Calculated properties

low-density a-InGaZnO4 (ρ = 5.24 g/cm³), O atom (neighbours Ga at 1.84 Å (which has 4 O), Zn at 1.91 Å (4 O), Zn at 1.97 Å (5 O), In at 2.63 Å (4 O); H at 2.05 Å; 2.05 Å from the defect) at an O vacancy holding one H (charge -1; as H on metal; the missing O was bonded to 1 In, 2 Ga and 1 Zn; nearest metals Zn at 1.6 Å, In at 2.0 Å, Ga at 2.3 Å, In at 3.2 Å and Ga at 3.4 Å) / HSE06 on r²SCAN geometries (remark: such values missed their lab check; a learned potential made the glass; it may ionize in a larger cell; metals trap two of the electrons, and in HSE06 such forms are almost never as stable as charge +1; the sign means little, as η is near 1) / ¹⁷O quadrupole coupling C_Q (eQV_zz/h): 3.12 MHz / electric field gradient asymmetry parameter: 0.86
amorphous GaZnO_x (Ga/Zn = 1/1), O atom (bonded to 1 Ga and 2 Zn; 3.76 Å from the defect) at an O vacancy (charge 0; the missing O was bonded to 1 Ga and 2 Zn; nearest metals Ga at 1.4 Å, Zn at 1.6 Å, Zn at 2.2 Å, Ga at 3.1 Å and Ga at 3.5 Å) / r2SCAN (remark: such values missed their lab check; a learned potential made the glass) / ¹⁷O quadrupole coupling C_Q (eQV_zz/h): 4.59 MHz / electric field gradient asymmetry parameter: 0.44
amorphous Ga-Zn oxide (Ga:Zn = 1:5), O atom (bonded to 1 Ga and 3 Zn; 3.39 Å from the defect) at an O vacancy (charge +2; the missing O was bonded to 4 Zn; nearest metals Zn at 1.9 Å, Zn at 2.4 Å, Zn at 2.7 Å, Zn at 2.8 Å and Ga at 3.1 Å) / r2SCAN (remark: such values missed their lab check; a learned potential made the glass; includes a lasting rearrangement of the glass) / ¹⁷O quadrupole coupling C_Q (eQV_zz/h): 2.21 MHz / electric field gradient asymmetry parameter: 0.76
amorphous InZnO_x (In/Zn = 1/1), O atom (bonded to 1 In and 4 Zn; 2.67 Å from the defect) at interstitial H (charge -1; as a hydroxyl; nearest metals Zn at 2.5 Å, Zn at 2.5 Å, Zn at 2.6 Å, In at 2.6 Å and In at 2.6 Å) / HSE06 on r²SCAN geometries (remark: such values missed their lab check; a learned potential made the glass; metals trap two of the electrons, and in HSE06 such forms are almost never as stable as charge +1) / ¹⁷O quadrupole coupling C_Q (eQV_zz/h): 3.26 MHz